Computed values

[r2SCAN meta-GGA] diamond cubic silicon in Fd-3m, substitutional Ge atom paired with a substitutional Pt atom, M_tot = 0 μ_B at q = 0, M_tot = 1 μ_B at q = -1 (remark: the spin is unsure; the pair isn't bound at some charges; such energies were too low in their lab check): vertical electron photoionization energy of the defect in charge state -1 = 0.17 eV, vertical emission energy for radiative capture of a hole by the defect in charge state -1 = 0.60 eV
[HSE06 hybrid DFT] rutile TiO2 in P42/mnm, Pd on Ti's site, net spin 1 μB at charge +1 and 0 μB at charge 0 (remark: the same atoms are lower as another defect; depends on the cell's size; the host also self-traps holes; such energies were too low in their lab check): vertical excitation energy from the VBM to the defect level, initial charge state +1 = 1.40 eV
[HISS] cubic indium oxide, substitutional Mg impurity at the In site paired with a vacant O site, 6-fold O-coordinated In site, mean distance 2.19 Å, total magnetic moment 1 μB for q = +2 and 0 μB for q = +1, metastable configuration for q = +1 (remark: the host also self-traps holes; such values missed their lab check): vertical excitation energy from the VBM to the defect level, initial charge state +2 = 2.23 eV
[DD-r²SCAN] 2H-aluminum nitride, substitutional Si impurity at the Al site paired with a vacant N site, M_tot = 0 μ_B at q = -2, M_tot = 1 μ_B at q = -3 (remark: one charge is never the lowest (negative U); such values missed their lab check): vertical electron photoionization energy of the defect in charge state -3 = 2.24 eV, vertical emission energy for radiative capture of a hole by the defect in charge state -3 = 4.40 eV
[HISS] cubic Sc2O3 in Ia-3, Zr on Sc's site, on the Sc site with 6 O neighbours at a mean 2.12 Å, net spin 1 μB at charge 0 and 0 μB at charge -1 (remark: one charge is never the lowest (negative U); such values missed their lab check): vertical electron photoionization energy of the defect in charge state -1 = 1.82 eV, vertical emission energy for radiative capture of a hole by the defect in charge state -1 = 4.84 eV
[r2SCAN meta-GGA] cubic yttrium oxide in Ia-3, substitutional Si impurity at the Y site, 6-coordinate Y site, mean Y–O bond length 2.28 Å, spin-only moments 0 μB (charge +1) and 1 μB (charge 0) (remark: one charge is never the lowest (negative U); such energies were too low in their lab check): vertical electron photoionization energy of the defect in charge state 0 = 1.62 eV
[HSE06 hybrid DFT] zincite (zinc oxide), substitutional Fe impurity at the Zn site, M_tot = 5 μ_B at q = +1, M_tot = 4 μ_B at q = 0 (remark: such energies were too low in their lab check): vertical electron photoionization energy of the defect in charge state 0 = 0.99 eV, vertical emission energy for radiative capture of a hole by the defect in charge state 0 = 1.55 eV
[DD-r²SCAN] rutile tin dioxide, vacant Sn site, M_tot = 1 μ_B at q = -3, M_tot = 0 μ_B at q = -4 (remark: an unsure charge correction; such values missed their lab check): vertical electron photoionization energy of the defect in charge state -4 = 2.11 eV, vertical emission energy for radiative capture of a hole by the defect in charge state -4 = 1.88 eV
[r2SCAN meta-GGA] rhombohedral lanthanum aluminate in R-3c, substitutional N impurity at the O site, total magnetic moment 1 μB for q = +2 and 2 μB for q = +1, metastable configuration at q = +1 (remark: one charge is never the lowest (negative U); a lower electronic state was found; such energies were too low in their lab check): vertical electron photoionization energy of the defect in charge state +1 = 1.91 eV, vertical emission energy for radiative capture of a hole by the defect in charge state +1 = 2.48 eV
[DD-r²SCAN] ordered Hf0.5Zr0.5O2 in Pc, substitutional Ta impurity at the Hf site, M_tot = 2 μ_B at q = -1, M_tot = 1 μ_B at q = -2 (remark: one charge is never the lowest (negative U); such values missed their lab check): vertical electron photoionization energy of the defect in charge state -2 = 2.26 eV
[r2SCAN meta-GGA] carbon in Fd-3m, substitutional B atom paired with the H interstitial, M_tot = 1 μ_B at q = -1, M_tot = 0 μ_B at q = -2 (remark: the pair isn't bound at some charges; one charge would lose its carrier to a band; such energies were too low in their lab check): vertical electron photoionization energy of the defect in charge state -2 = 0.07 eV, vertical emission energy for radiative capture of a hole by the defect in charge state -2 = 4.29 eV
[r2SCAN meta-GGA] 4H-silicon carbide in P6_3mc, substitutional S impurity at the C site paired with the C self-interstitial, C(h) site, total magnetization 0 μ_B (q = 0) and 1 μ_B (q = -1) (remark: it has rearranged away from the named sites; such energies were too low in their lab check): vertical electron photoionization energy of the defect in charge state -1 = 0.57 eV, vertical emission energy for radiative capture of a hole by the defect in charge state -1 = 2.04 eV
[HSE06 hybrid DFT] fluorite calcium fluoride, substitutional Y impurity at the Ca site, M_tot = 0 μ_B at q = +1, M_tot = 1 μ_B at q = 0 (remark: one charge is never the lowest (negative U); such energies were too low in their lab check): vertical electron photoionization energy of the defect in charge state 0 = 2.35 eV, vertical emission energy for radiative capture of a hole by the defect in charge state 0 = 7.10 eV
[HSE06 hybrid DFT] baddeleyite-type hafnium oxide, substitutional La impurity at the Hf site paired with a substitutional Zr impurity at the Hf site, M_tot = 1 μ_B at q = 0, M_tot = 0 μ_B at q = -1 (remark: the host also self-traps holes; such energies were too low in their lab check): vertical excitation energy from the VBM to the defect level, initial charge state 0 = 2.31 eV
[HISS] wurtzite GaN in P63mc, F on N's site next to S on N's site, net spin 0 μB at charge +3 and 1 μB at charge +2, in a metastable form at charge +3 (remark: one charge is never the lowest (negative U); the pair isn't bound at some charges; such values missed their lab check): vertical electron photoionization energy of the defect in charge state +2 = 3.10 eV, vertical emission energy for radiative capture of a hole by the defect in charge state +2 = 0.95 eV
[r2SCAN meta-GGA] B1 magnesium oxide, substitutional Tc impurity at the Mg site, M_tot = 1 μ_B at q = 0, M_tot = 0 μ_B at q = -1 (remark: such energies were too low in their lab check): vertical electron photoionization energy of the defect in charge state -1 = 2.34 eV, vertical emission energy for radiative capture of a hole by the defect in charge state -1 = 3.35 eV, vertical excitation energy from the VBM to the defect level, initial charge state 0 = 5.66 eV
[HISS] diamond-cubic Ge in Fd-3m, C on Ge's site next to P on Ge's site, net spin 1 μB at charge 0 and 0 μB at charge -1 (remark: the pair isn't bound at some charges; such values missed their lab check): vertical electron photoionization energy of the defect in charge state -1 = 0.38 eV, vertical emission energy for radiative capture of a hole by the defect in charge state -1 = 0.68 eV, vertical excitation energy from the VBM to the defect level, initial charge state 0 = 1.01 eV
[HISS] zinc-blende gallium phosphide, vacant P site, M_tot = 0 μ_B at q = -1, M_tot = 1 μ_B at q = -2 (remark: one charge is never the lowest (negative U); such values missed their lab check): vertical electron photoionization energy of the defect in charge state -2 = 0.45 eV, vertical emission energy for radiative capture of a hole by the defect in charge state -2 = 2.09 eV
[DD-r²SCAN] alpha-alumina in R-3c, substitutional W impurity at the Al site, M_tot = 1 μ_B at q = -2, M_tot = 0 μ_B at q = -3 (remark: one charge is never the lowest (negative U); a lower state was found; such values missed their lab check): vertical electron photoionization energy of the defect in charge state -3 = 3.25 eV, vertical emission energy for radiative capture of a hole by the defect in charge state -3 = 6.90 eV
[r2SCAN meta-GGA] monoclinic gallium oxide, substitutional C impurity at the O site paired with a vacant O site, O sites with 4 Ga ligands, mean bond length 2.01 Å, and 3 Ga ligands, mean bond length 1.87 Å, net spin moment 1 μB when the charge is +3 and 0 μB when it is +2 (remark: one charge is never the lowest (negative U); the pair isn't bound at some charges; the host also self-traps holes; such energies were too low in their lab check): vertical excitation energy from the VBM to the defect level, initial charge state +3 = 1.55 eV
[HSE06 hybrid DFT] monoclinic zirconia in P2_1/c, C interstitial, total magnetic moment 1 μB for q = +3 and 0 μB for q = +2, metastable configuration at q = +3 (remark: one charge is never the lowest (negative U); the host also self-traps holes; such energies were too low in their lab check): vertical excitation energy from the VBM to the defect level, initial charge state +3 = 2.56 eV
[DD-r²SCAN] sinoite (disilicon dinitride oxide), O on the N site, total magnetic moment 0 μB for q = -1 and 1 μB for q = -2, metastable configuration at q = -1 (remark: one charge is never the lowest (negative U); such values missed their lab check): vertical electron photoionization energy of the defect in charge state -2 = 3.08 eV, vertical emission energy for radiative capture of a hole by the defect in charge state -2 = 4.97 eV
[DD-r²SCAN] zinc-blende gallium arsenide in F-43m, substitutional C impurity at the As site paired with a vacant As site, total magnetic moment 0 μB for q = 0 and 1 μB for q = -1, metastable configuration at q = 0 (remark: one charge is never the lowest (negative U); such values missed their lab check): vertical electron photoionization energy of the defect in charge state -1 = 0.66 eV, vertical emission energy for radiative capture of a hole by the defect in charge state -1 = 0.69 eV
[HSE06 hybrid DFT] bromellite (beryllium oxide), substitutional F impurity at the O site, total magnetic moment 1 μB for q = -2 and 0 μB for q = -3, metastable configuration at q = -3 (remark: one charge is never the lowest (negative U); such energies were too low in their lab check): vertical electron photoionization energy of the defect in charge state -3 = 2.35 eV, vertical emission energy for radiative capture of a hole by the defect in charge state -3 = 7.21 eV
[r2SCAN meta-GGA] c-boron nitride, N on the B site, M_tot = 0 μ_B at q = 0, M_tot = 1 μ_B at q = -1 (remark: a lower electronic state was found; such energies were too low in their lab check): vertical electron photoionization energy of the defect in charge state -1 = 2.77 eV, vertical emission energy for radiative capture of a hole by the defect in charge state -1 = 2.22 eV